Calculated properties

Crystal; Symmetry; Method; Result
V4CrMo5; Amm2; MACE-MPA-0 (machine-learned potential); "speed of sound (shear waves, polycrystal) 3.176 km s⁻¹; ΘD (elastic) 437.3 K"
PbCd₃STe₃; P3m1, No. 156; DFT (PBEsol); ΔHf -0.33 eV per atom